DFT results

| crystal | space group | method | direction-averaged hole mass mh (harmonic mean) [m₀] |
|---|---|---|---|
| Al7P5As2 | R3m | AK13 | 0.525 |